substitutional N on the S sublattice next to an adjacent V_S in the same S sublayer of unsupported monolayer 2H-MoS2 | DFT-HSE06 (remark: a lower bound, as the guest's own compounds aren't counted; not checked against measurements) | formation energy when neutral (Mo-rich, with N from N2 gas): 2.15 eV | formation energy when neutral (S-rich, with N from N2 gas): 5.07 eV
Nb_W in freestanding 1L WS2 (2H phase, biaxial strain ε = +4%) | DFT-HSE06 (remark: not checked against measurements) | formation energy when neutral (from bcc Nb and bcc W): -1.22 eV
Ru_W point defect in suspended monolayer 2H-WSe2 | r²SCAN+rVV10 (remark: a lower bound, as the guest's own compounds aren't counted; not checked against measurements) | formation energy when neutral (W-rich, with Ru from hcp Ru): 2.01 eV | formation energy when neutral (Se-rich, with Ru from hcp Ru): 0.39 eV
Pt_Mo point defect in suspended monolayer 2H-MoTe2 | rev-vdW-DF2 (remark: not checked against measurements) | formation energy when neutral (from fcc Pt and bcc Mo): 2.14 eV